First-principles data

According to MACE-MPA-0 (machine-learned potential), monoclinic Lu$_2$TaNbO$_8$ (space group P2, no. 3) has a compression modulus of 112 GPa.

According to PET-OMat-S (machine-learned potential), hexagonal HfZrN$_2$ (space group P$\bar{6}$m2, no. 187) has a compression modulus of 237 GPa.